Computed values

r²SCAN run on tr6-CaGe2 finished: formation energy per atom = -0.56 eV/atom
r²SCAN run on CaAg2S2 (No. 164) finished: formation energy per atom = -1.04 eV/atom
HSE run on Ruddlesden-Popper Ba2SnO4 finished: formation energy per atom = -2.40 eV/atom
GGA-PBEsol run on MgNiH3 (Pm-3m) finished: formation energy per atom = -0.25 eV/atom
r²SCAN run on ordered Sr0.5Ca0.5N2 (No. 141) finished: formation energy per atom = -0.63 eV/atom
SCAN run on LiBa2SrGaP2H2S (No. 25) finished: formation energy per atom = -1.12 eV/atom
r²SCAN+rVV10 run on Sb5Se8 (F-43m) finished: formation energy per atom = -0.18 eV/atom
HSE run on ordered GeSe0.5S0.5 (No. 166) finished: formation energy per atom = -0.13 eV/atom